formula; system; method; remark; ⁷¹Ga NMR quadrupolar coupling parameter C_Q [MHz]
a-InGaZnO₄ obtained at a quenching rate of 3 K ps⁻¹; Ga atom (bonded to 4 O at 1.85 to 1.93 Å), quenched sample no. 2, free of defects; r2SCAN with semicore states; "such values missed their lab check; a learned potential made the glass"; 36.2